Calculated properties

formula	space group	system	method	remark	result
W$_{x}$Hf$_{1-x}$S$_{2}$ (x = 0.641)	R3m	chemically disordered alloy	r2SCAN+rVV10	The semilocal gap was 0.06 eV narrower at other k-points than at the end members' valleys, so the gap is too wide by about that	mean nearest-neighbor W–S bond distance 2.42 Å; mean nearest-neighbor Hf–S bond distance 2.53 Å
(Bi$_{x}$La$_{1-x}$)$_{2}$O$_{2}$Te (x = 0.75)	I4/mmm	chemically disordered alloy	r²SCAN	-	mean nearest-neighbor Bi–O bond distance 2.33 Å; mean nearest-neighbor La–O bond distance 2.42 Å
Nb$_{x}$Ta$_{1-x}$B$_{2}$ (x = 0.5)	P6/mmm	chemically disordered alloy	r²SCAN	-	mean nearest-neighbor Nb–B bond distance 2.44 Å; mean nearest-neighbor Ta–B bond distance 2.44 Å
Ca(Lu$_{x}$Al$_{1-x}$)$_{2}$O$_{4}$ (x = 0.375)	Pnma	chemically disordered alloy	r²SCAN	-	mean nearest-neighbor Lu–O bond distance 2.19 Å; mean nearest-neighbor Al–O bond distance 1.98 Å
Sr6YMn0.25Sc0.75(BO3)6	P-1, no. 2	randomly mixed alloy	r2SCAN+U	-	mean nearest-neighbor Mn–O bond distance 2.04 Å; mean nearest-neighbor Sc–O bond distance 2.09 Å
Mo3SeTe3	R-3	random alloy	r²SCAN	-	mean nearest-neighbor Mo–Se bond distance 2.62 Å; mean nearest-neighbor Mo–Te bond distance 2.79 Å
Ba0.35Sr0.65MoO4	I41/a	random alloy	r²SCAN	-	mean nearest-neighbor Ba–O bond distance 2.73 Å; mean nearest-neighbor Sr–O bond distance 2.62 Å
Mg0.938Cr0.062S	Fm-3m	random alloy	r²SCAN	-	mean nearest-neighbor Mg–S bond distance 2.60 Å; mean nearest-neighbor Cr–S bond distance 2.58 Å
Nb$_{3}$Se$_{3}$S	P6$_{3}$/m	chemically disordered alloy	r²SCAN	-	mean nearest-neighbor Nb–Se bond distance 2.66 Å; mean nearest-neighbor Nb–S bond distance 2.57 Å
Ti0.5In1.5O3	C2/c	random alloy	r2SCAN+U	-	mean nearest-neighbor Ti–O bond distance 2.09 Å; mean nearest-neighbor In–O bond distance 2.20 Å
CuAl$_{x}$Sc$_{1-x}$O$_{2}$ (x = 0.367)	P6$_{3}$/mmc	chemically disordered alloy	r²SCAN	-	mean nearest-neighbor Al–O bond distance 1.94 Å; mean nearest-neighbor Sc–O bond distance 2.10 Å
Pb$_{x}$Sn$_{1-x}$S (x = 0.636)	Fm-3m	chemically disordered alloy	r2SCAN+rVV10	-	mean nearest-neighbor Pb–S bond distance 2.97 Å; mean nearest-neighbor Sn–S bond distance 2.94 Å